First-principles data

crystal	symmetry	case	method	remark	electron work function [eV]
IrCo4Ag3	P3m1	(11-20) facet, 6.7 Å thick film	r2SCAN+rVV10	-	4.38
IrCu	C2/m	(010) facet, 8.0 Å thick film	HSE03	-	4.61
Sc2In2GaN5	C2/m	(100) surface, 9.2 Å film	HSE06	doubtful	5.24
CaYTeSe	R3m	(11-20) surface, 8.4 Å film	r²SCAN	-	2.74
TiTaAl4	Cmcm	(010) facet, 6.1 Å thick film	HSE06	-	4.25
Be6NiZn	R-3m	(11-20) facet, 5.5 Å thick film	PBEsol	-	5.05
MoPt4	I4/m	(100) facet, 6.2 Å thick film	r2SCAN+SOC	-	5.27
Sr2Bi2O2Te3	C2/m	(010) facet, 6.4 Å thick film	r2SCAN+D4	-	4.02